First-principles data

According to PET-OMat-S (machine-learned potential), FePt2Ni5 in P4/mmm has a formation energy of -0.12 eV atom⁻¹. According to DFT-PBE, Ge3Si3N8 in R-3m (+1.5% biaxial strain in the (0001) plane, other dimensions held) (remark: doubtful) has a CBM effective mass of 0.26 m₀. At the DFT-PBE level, Ba₂AlTaSe₆ in P4/mmm, tetragonal (at 3 GPa) shows a change in cell volume of -4.668 %. According to DFT-PBEsol, C11b Cr₂Al in I4/mmm, tetragonal (+1% uniaxial strain along [110]) has a volume per atom of 12.3 A^3/atom.